Computed values

We ran SOGGA on Ir₄Nb₅Pd (P4/mmm, no. 123) and found that its N(E) within ~0.2 eV of E_F is 0.830 states/eV per atom.
When CoHf₂Sn (P2₁/m, no. 11) is calculated with SG4, the N(E) within ~0.2 eV of E_F is 0.834 states/eV per atom.
We ran optB86b-vdW on Ag₂PdY₃ (P4/mmm, no. 123) and found that its N(E) within ~0.2 eV of E_F is 0.732 states/eV per atom.
We ran PBEsol on the (101̄0) face of AsIrZr (P6̄2m, no. 189) (17.0 Å thick) and found that its N(E) within ~0.2 eV of E_F is 0.513 states/eV per atom.
We ran rev-vdW-DF2 on the (001) face of B₂IrLa₂N₂Rh (P4̄m2, no. 115) (7.5 Å thick) and found that its N(E) within ~0.2 eV of E_F is 0.316 states/eV per atom.
We ran SOGGA on the (112̄0) face of AgAuCuIn (P3m1, no. 156) (4.5 Å thick) (remark: doubtful) and found that its N(E) within ~0.2 eV of E_F is 0.412 states/eV per atom.
We ran r2SCAN on the (110) face of Cd₄Se₅Sn (I4/mmm, no. 139) (11.4 Å thick) and found that its N(E) within ~0.2 eV of E_F is 0.132 states/eV per atom.
When the (101̄0) face of AgSc₆Zr₂ (P6̄2m, no. 189) (14.6 Å thick) is calculated with WC, the N(E) within ~0.2 eV of E_F is 1.477 states/eV per atom.
We ran HISS on N₄Ti₂VZr (R3̄m, no. 166) and found that its N(E) within ~0.2 eV of E_F is 0.332 states/eV per atom.
When the (101̄0) face of Pd₅Sn (R32, no. 155) (8.3 Å thick) is calculated with r2SCAN (remark: doubtful), the N(E) within ~0.2 eV of E_F is 0.912 states/eV per atom.
We ran LDA on the (001) face of AgAu (Pmma, no. 51) (5.0 Å thick) and found that its N(E) within ~0.2 eV of E_F is 0.251 states/eV per atom.
When the (101̄0) face of Ge₂Pd₃SiTi₃ (P6̄2m, no. 189) (5.7 Å thick) is calculated with PBEsol, the N(E) within ~0.2 eV of E_F is 1.184 states/eV per atom.
We ran PBEsol on the (010) face of PdSnZr (Pnma, no. 62) (9.0 Å thick) and found that its N(E) within ~0.2 eV of E_F is 0.844 states/eV per atom.
We ran WC on the (112̄0) face of Al₆CoCu₂Ru (P3m1, no. 156) (6.1 Å thick) and found that its N(E) within ~0.2 eV of E_F is 0.550 states/eV per atom.
When the (100) face of Au₃In₄Sn₂ (I4̄m2, no. 119) (4.6 Å thick) is calculated with PBEsol, the N(E) within ~0.2 eV of E_F is 0.537 states/eV per atom.
We ran HSE06 on CNbRuZr (P6̄m2, no. 187) and found that its N(E) within ~0.2 eV of E_F is 0.494 states/eV per atom.